aqueous conversion of [Co(SO4)2(H2O)4]⁻ (octahedral, singlet, ligand bound by 2 sulfuryl O) to [Co(SO4)2(H2O)3]⁻ (octahedral, singlet, ligand bound by 3 sulfuryl O), balanced by liquid water; ligand, in any protonation state: sulfate by PBE0-D3(BJ)/SMD//B3LYP-D4 with no outer waters (remark: not checked against measurements) -> ΔG°(25 °C) 5.3 kJ mol⁻¹
aqueous conversion of [Cu(C10H13N2O8)(H2O)]²⁻ (distorted tetrahedral, singlet, ligand bound by 1 amine N and 2 carboxyl O, protonated at amine N) to [Cu(C10H13N2O8)]²⁻ (tetrahedral, singlet, ligand bound by 1 amine N and 3 carboxyl O, protonated at amine N), balanced by liquid water; ligand, in any protonation state: ethylenediaminetetraacetate by PBE0-D3(BJ)/SMD//B3LYP-D4 with no outer waters (remark: not checked against measurements) -> ΔG°(25 °C) -1.5 kJ mol⁻¹